| compound | case | theory | remark | r(H–Hf) for the bond formed, product structure [Å] |
|---|---|---|---|---|
| amorphous HfO2 with 6.7 OH per nm² | reaction C5H7O2* + H2 → Hacac + H* at a full inhibitor layer of acetylacetone (enol) (bound by Hacac + OH* → C5H7O2* + H2O; 3.3 per nm²), 1.19 nm² cell | r2SCAN+rVV10 | one patch of a glass that a learned potential made | 2.34 |